Calculated properties

Compound & Space group & Theory & Result \\
\hline
monoclinic Fr₂NaAsO₄ & P2₁/m & r2SCAN & energy of formation -1.83 eV/atom \\
V$_{5}$RhIr$_{4}$ & P4/mmm & r2SCAN & unscreened plasma energy of free electrons 6.13 eV; least unscreened plasma energy over polarisations 5.32 eV; lowest plasmon 12.37 eV; sunlight absorbed by an opaque piece 37 %; daylight through a 10 nm film 11 %; width of hyperbolic range 0.00 eV \\
Pd$_{2}$Pt$_{6}$Al & P4$_{2}$/mnm & r2SCAN & energy of formation -0.35 eV/atom \\
Sc$_{2}$TeSe & P6$_{3}$/mmc & r2SCAN & absorption of a small sphere in water (400 to 700 nm) 27 μm²/μm³; absorption of a small sphere in water (700 to 1350 nm) 8.8 μm²/μm³ \\